{"compound": "Ag3Bi3TiS8", "space_group": "R-3m, No. 166", "method": "r²SCAN", "mean electron mass [m_e]": 2.10}
{"compound": "BaAgScF6", "space_group": "P-31c, No. 163", "method": "r²SCAN", "mean electron mass [m_e]": 0.66}